DFT results

formula; case; method; remark; result
Al vacancy near the interface of pseudomorphic Al0.5Ga0.5N on GaN(0001); 1.0 Å into the Al0.5Ga0.5N from interface 2, the N face, (000-1), of GaN against Al0.5Ga0.5N, at a site bonded to 4 N; hybrid DFT (HSE06); "one site in one model; a metastable level; the defect moves or rebonds away from this site; a broken-symmetry spin state; this method missed its lab check; includes rebonding"; "ET,vert(+2→+1) − EV(GaN) 2.69 eV; relaxation energy after the vertical transition from charge +2 to +1 2.02 eV; ΔQ between the relaxed geometries of charge states +2 and +1 11.0 amu^½ Å"
an Al vacancy near the interface of pseudomorphic Al0.25Ga0.75N on GaN(0001); 1.6 Å into the Al0.25Ga0.75N from interface 1, the Ga face, (0001), of GaN against Al0.25Ga0.75N, at a site bonded to 4 N; hybrid DFT (HSE06); "one site in one model; this method missed its lab check"; "ET,vert(-1→-2) − EV(GaN) 2.38 eV; relaxation energy after the vertical transition from charge -1 to -2 0.60 eV; ET,vert(-2→-1) − EV(GaN) 1.28 eV; relaxation energy after the vertical transition from charge -2 to -1 0.51 eV; ΔQ between the relaxed geometries of charge states -1 and -2 1.5 amu^½ Å"
near-interface Ga vacancy, Al2SiO5 on (0001) GaN; 0.8 Å into the GaN from interface 1, the Ga face, (0001), of GaN against Al2SiO5, at a site bonded to 3 N + 1 O; hybrid DFT (HSE06); "one site in one model; a metastable level; a broken-symmetry spin state; this method missed its lab check; includes rebonding"; "ET,vert(+1→0) − EV(GaN) 2.99 eV; relaxation energy after the vertical transition from charge +1 to 0 1.58 eV; ΔQ between the relaxed geometries of charge states +1 and 0 11.5 amu^½ Å"